SnGe3Si2N8 (Pm), neutral Ge vacancy (site 3 of 3), 28-atom cell by r²SCAN (remark: doubtful) => largest single-site spin moment (m_max) 0.702 Bohr magnetons
W4BO (I-4m2) by PBE => N(E) within ~0.2 eV of EF 0.457 states/eV per atom
Hf2ZrSTe5 (Cm) by rev-vdW-DF2 => volume per atom 29.0 Å³ per atom
Ti4Ni4PtGeSi2 (Pm) by PET-OMat-S (machine-learned potential) => compression modulus 166 GPa
KAu4In6 (P-6m2), Cd substituting for In (4-fold site), 8.33% Cd by r²SCAN => N(E) within ~0.4 eV of EF 0.343 states/eV per atom
Sc2In2AlN5 (Imm2) by SevenNet-l3i5 (machine-learned potential) => ΔHf -0.82 eV atom⁻¹
Au2SiP2 (Cmcm) by PBE => ΔHf 0.14 eV atom⁻¹
CsKSnCl6 (F-43m), (110) slab, 14.9 Å slab by MACE-MPA-0 (machine-learned potential) => specific surface energy 0.07 J m-2